Calculated properties

Q: What does r²SCAN give for tetragonal Cu1 Fe1 Sc4 in P4/mmm?
A: The mean Bader basin volume V$_{Bader}$ of Sc is 15.6 Å³, the mean Bader basin volume V$_{Bader}$ of Fe is 28.4 Å³ and the mean Bader basin volume V$_{Bader}$ of Cu is 28.5 Å³.

Q: What does r²SCAN give for monoclinic Bi1 O1 P1 Sc3 in P2$_1$/m?
A: The mean Bader basin volume V$_{Bader}$ of Sc is 12.1 Å³, the mean Bader basin volume V$_{Bader}$ of Bi is 46.4 Å³, the mean Bader basin volume V$_{Bader}$ of P is 32.6 Å³ and the mean Bader basin volume V$_{Bader}$ of O is 12.6 Å³.

Task: estimate the r²SCAN result for tetragonal Al1 Fe5 Ga2 in I4/mmm.
Answer: mean Bader basin volume V$_{Bader}$ of Fe 13.1 Å³, mean Bader basin volume V$_{Bader}$ of Ga 13.7 Å³ and mean Bader basin volume V$_{Bader}$ of Al 7.7 Å³

Task: estimate the r²SCAN result for tetragonal Au5 Hf1 Mg4 in P4/mmm.
Answer: mean Bader basin volume V$_{Bader}$ of Mg 5.7 Å³, mean Bader basin volume V$_{Bader}$ of Hf 14.1 Å³ and mean Bader basin volume V$_{Bader}$ of Au 28.3 Å³

Q: What does r²SCAN give for tetragonal Cr1 Ir6 Rh1 in P4/mmm?
A: The mean Bader basin volume V$_{Bader}$ of Cr is 8.7 Å³, the mean Bader basin volume V$_{Bader}$ of Rh is 12.7 Å³ and the mean Bader basin volume V$_{Bader}$ of Ir is 15.0 Å³.

Q: What does r²SCAN give for ZrVB3 in Cmcm?
A: The mean Bader basin volume V$_{Bader}$ of Zr is 11.1 Å³, the mean Bader basin volume V$_{Bader}$ of V is 9.9 Å³ and the mean Bader basin volume V$_{Bader}$ of B is 9.4 Å³.

Q: What does r2SCAN+U give for tetragonal Ba2 Fe1 O4 in I4/mmm?
A: The mean Bader basin volume V$_{Bader}$ of Ba is 22.8 Å³, the mean Bader basin volume V$_{Bader}$ of Fe is 7.0 Å³ and the mean Bader basin volume V$_{Bader}$ of O is 13.2 Å³.

Q: What does r2SCAN+rVV10 give for rhombohedral Au3 Br4 Cs8 H1 in R$\bar{3}$m?
A: The mean Bader basin volume V$_{Bader}$ of Cs is 41.2 Å³, the mean Bader basin volume V$_{Bader}$ of Au is 50.0 Å³, the mean Bader basin volume V$_{Bader}$ of H is 28.0 Å³ and the mean Bader basin volume V$_{Bader}$ of Br is 48.2 Å³.